DFT results

gas-phase silylation Hf(N(CH3)2)3Cp + Si2H6 → Hf(N(CH3)2)2(SiH3)Cp + SiH3N(CH3)2 by ωB97M-V//ωB97X-D3(BJ) (remark: not checked against measurements) -> singlet TS enthalpy relative to isolated reactants (T = 298 K) 72.4 kJ/mol
oxidative addition reaction Ru(CO)3 + HF → RuHF(CO)3 in the gas phase by ωB97M-V//ωB97X-D3(BJ) (remark: this method missed its lab check on activation energies) -> singlet TS enthalpy relative to isolated reactants (T = 298 K) -17.0 kJ/mol